DFT results

B2GP-PLYP-D3(BJ)//ωB97X-D3(BJ) run on gas-phase dissociative electron attachment e⁻ + SiCl2(NEt2) → SiCl(NEt2)⁻ + Cl (remark: not checked against measurements) finished: thermochemical onset at 0 K = 2.52 eV